Computed values

- interstitial oxygen near the interface between amorphous HfO2 and the underlying amorphous In3GaZn2O8, 5.1 Å into the amorphous HfO2 from interface 1, bonded to 3 Hf + 1 O at charge +2, bonded to 3 Hf at charge -2: HSE06 (remark: one site in one model; the defect moves or rebonds away from this site) total spin moment in charge state -1 1 μ_B, minimum bond length at the O atom (O–Hf bond), charge state -1 2.098 angstrom, IAO charge of the O atom, charge state -1 -0.81 e, largest atomic Hirshfeld spin population, on O, charge state -1 0.69 μ_B